Simulation summary

When atomic N on F-precovered Ru(0001) (7.9 F/nm²) (1.02 nm² cell) is calculated with rev-vdW-DF2, the shortest bond from adsorbate N to surface Ru is 1.91 Å.